| compound | functional | remark | result |
|---|---|---|---|
| the reaction CH2CHCHCH2* → CH2CHCHCH* + H* on Mo(110) | optB88-vdW//rev-vdW-DF2 | the same calculation in rev-vdW-DF2 missed its lab check | activation barrier from the adsorbed reactant 0.58 eV; energy of the transition state relative to the gas-phase reactant -2.09 eV |
| carbon-depositing step CH$_{2}$C(C)CHC* → CH$_{2}$CCHC* + C* on the (0001) face of ruthenium | r2SCAN+rVV10//rev-vdW-DF2 | the same calculation in rev-vdW-DF2 missed its lab check | activation barrier from the adsorbed reactant 1.55 eV |